First-principles data

Y-substituted wurtzite Al0.75Sc0.25N (8.33% cation-site substitution), (0001)-oriented film at +2% biaxial strain, single Al32Sc12Y4N48 special quasirandom structure by r²SCAN (remark: the same calculation in r2SCAN+rVV10 missed its lab check) → high-frequency dielectric constant perpendicular to the c axis 5.05, high-frequency dielectric constant parallel to the c axis 5.27